Computed values

C4H4GaI3N2 [P-1]
functional: HSE06+D3(BJ)
calculated band gap Eg: 3.32 eV

C14H14Cl2HgN2O [P-1]
functional: HSE06+D3
calculated band gap Eg: 2.99 eV

PtPd6Ag [P4/mmm]
functional: OFR2
calculated band gap Eg: 0.00 eV

Mn3GaVSe8 [R3m], +1% biaxial strain in the (0001) plane
functional: DFT-LDA
calculated band gap Eg: 0.00 eV

InSnO3 [P-31m]
functional: hybrid DFT (HSE06)
calculated band gap Eg: 2.24 eV

ordered SnS1.25Te0.75 [P3m1]
functional: r2SCAN+D3(BJ)
calculated band gap Eg: 0.00 eV

In6WO12 [R-3], +1.2% uniaxial strain along [0001]
functional: HSE06@PBE
calculated band gap Eg: 3.51 eV

brownmillerite-type Sr2In2O5, -0.8% biaxial strain in the (100) plane
functional: DFT (r2SCAN)
calculated band gap Eg: 1.42 eV